Simulation summary

wolframite-type ScTaO4 (P2/c), point defect Sn_{Sc}, 1 out of 4 | r²SCAN | substitutional energy: 7.0 eV
Ti2Sn (P63/mmc), point defect Nb_{Ti} (14-fold site), 1 out of 24 | r²SCAN | substitutional energy: 0.2 eV
rock-salt ScP (Fm-3m), Te substituting for P, 1 in 27 | HSE (remark: doubtful: it includes the strain energy of another functional's geometry) | substitutional energy: 0.5 eV
TaW3S7Te (P1), point defect I_{S} (site 3 of 7), 1 out of 14 | mBEEF (remark: doubtful: it includes the strain energy of another functional's geometry) | substitutional energy: 0.9 eV
Bi3Sb3S2Te7 (P1), point defect I_{Te} (site 1 of 7), 1 out of 14 | HSE06+D3(BJ) (remark: doubtful: it includes the strain energy of another functional's geometry) | substitutional energy: -0.1 eV
SnGe2Si4 (C2), point defect P_{Si} (site 2 of 8), 1 out of 16 | rev-vdW-DF2 (remark: doubtful: it includes the strain energy of another functional's geometry) | substitutional energy: 0.4 eV
B2 CoGa (Pm-3m), W substituting for Ga, 1 in 16 | MS-PBEl (remark: doubtful: it includes the strain energy of another functional's geometry) | substitutional energy: 0.4 eV
Fr3Ag3Sb2 (R-3m), point defect Hg_{Ag}, 1 out of 12 | GGA-PBEsol (remark: doubtful) | substitutional energy: 0.3 eV
Al7P4As3 (R3), point defect Si_{P} (site 2 of 2), 1 out of 12 | r²SCAN | substitutional energy: 2.9 eV
ScGe (C2/c), Sn substituting for Ge, 1 in 14 | r²SCAN | substitutional energy: 0.7 eV
Tl2ZrBr6 (R-3), In substituting for Tl, 1 in 8 | rVV10 | substitutional energy: 0.3 eV
Al3PSb2 (P3m1), point defect Si_{P} (site 2 of 2), 1 out of 8 | HSE | substitutional energy: 2.0 eV
WPtAl (I-4m2), point defect Ge_{Al} (next to 6 Pt and 6 W), 1 out of 8 | r2SCAN+D3(BJ)-ATM (remark: doubtful: it includes the strain energy of another functional's geometry) | substitutional energy: 1.0 eV
Cu2InMnSe4 (I-42m), Ni substituting for Mn, 1 in 4 | r²SCAN | substitutional energy: 1.5 eV
MgNiSi (I4/mmm), point defect Al_{Si}, 1 out of 10 | DFT-LDA (remark: doubtful: it includes the strain energy of another functional's geometry) | substitutional energy: 0.4 eV
Mg2Cu3Ge (P63/mmc), point defect Ni_{Cu}, 1 out of 18 | WC (remark: doubtful: it includes the strain energy of another functional's geometry) | substitutional energy: -0.3 eV
Sc4Ga3Si (Pmm2), Sb substituting for Si, 1 in 4 | GGA-PBEsol | substitutional energy: 0.0 eV
MgGa2Te4 (I-4), Bi substituting for Mg, 1 in 5 | HSE (remark: doubtful: a missing or small moment may come from starting with too little spin, or none) | substitutional energy: 3.2 eV
CaAu8Al4 (C2/m), point defect Ge_{Al}, 1 out of 8 | r²SCAN | substitutional energy: 1.4 eV
AgSn2As3 (Cc), point defect S_{As} (site 1 of 3), 1 out of 18 | DFT-LDA (remark: doubtful: it includes the strain energy of another functional's geometry) | substitutional energy: 0.0 eV
NbPd12Sn3 (P4/mmm), Sb substituting for Sn (site 2 of 2), 1 in 6 | r2SCAN+SOC (remark: doubtful: it includes the strain energy of another functional's geometry) | substitutional energy: 0.6 eV
SnSi4C5 (Cm), B substituting for C (site 2 of 5), 1 in 15 | PET-MAD-S 1.6 (machine-learned potential) | substitutional energy: 1.4 eV
CuAu-type NiPt, point defect Cr_{Ni}, 1 out of 16 | GGA-PBEsol | substitutional energy: -0.5 eV
MgAl2O4 spinel, point defect Te_{Mg}, 1 out of 8 | GGA-PBEsol (remark: doubtful: two programs disagree under PBEsol) | substitutional energy: 8.6 eV
ZrTi2Nb2N5 (I4mm), point defect As_{N} (next to 5 Ti and 1 Zr), 1 out of 25 | HSE (remark: doubtful: it includes the strain energy of another functional's geometry) | substitutional energy: 3.6 eV
HfTi2GeO8 (Pmm2), Si substituting for Ge, 1 in 4 | GGA-PBEsol | substitutional energy: -2.7 eV
Au7AgIn2Sb2 (C2/m), point defect Bi_{Sb}, 1 out of 4 | r²SCAN | substitutional energy: 0.1 eV
thortveitite-type Sc2Ge2O7, point defect Re_{Ge}, 1 out of 6 | r2SCAN+D3(BJ) (remark: doubtful: it includes the strain energy of another functional's geometry) | substitutional energy: 3.3 eV
A15 Mo3Ir, point defect Ga_{Ir}, 1 out of 8 | PET-OMat-S (machine-learned potential) | substitutional energy: -0.1 eV
Cd5ZnSe5Te (P1), point defect As_{Se} (site 2 of 5), 1 out of 10 | PET-MAD-S 1.6 (machine-learned potential) | substitutional energy: 1.9 eV
LuScTa2O8 (P2), point defect Zr_{Ta} (site 2 of 2), 1 out of 4 | r²SCAN | substitutional energy: 1.5 eV
γ-MoC (P-6m2), point defect N_{C}, 1 out of 18 | MS-PBEl (remark: doubtful: it includes the strain energy of another functional's geometry) | substitutional energy: -1.1 eV